O diffusion along the Si-terminated 3C-SiC(111)/Rh(111) coincidence interface, matched at 4:3 surface cells, rotated by 30°, SiC strained by 0.7% and 0.7% by PBEsol (remark: the same calculation in r2SCAN missed its lab check; an idealized interface) -> E(substitutional O) − E(most stable O state there) 0.00 eV, energy penalty for interstitial occupancy by O relative to its most stable state there 0.01 eV
O diffusion along the coincidence interface of Cu(111) with two sheets of graphene, matched at 12:13 surface cells, rotated by 16.1°, graphene strained by -1.5% and -1.5% by RPBE+D4 (remark: the same calculation in r2SCAN missed its lab check; an idealized interface) -> E(substitutional O) − E(most stable O state there) 0.83 eV, energy penalty for interstitial occupancy by O relative to its most stable state there 0.00 eV
lattice diffusion of O in fcc Ag by RPBE (remark: the same calculation in r2SCAN missed its lab check) -> E(substitutional O) − E(most stable O state there) 0.27 eV, energy penalty for interstitial occupancy by O relative to its most stable state there 0.00 eV
O diffusion along the coincidence interface of Ru(0001) with Si-terminated 3C-SiC(111), matched at 4:3 surface cells, rotated by 30°, SiC strained by 1.4% and 1.4% by PBEsol (remark: the same calculation in r2SCAN missed its lab check; an idealized interface) -> E(substitutional O) − E(most stable O state there) 0.63 eV, energy penalty for interstitial occupancy by O relative to its most stable state there 0.00 eV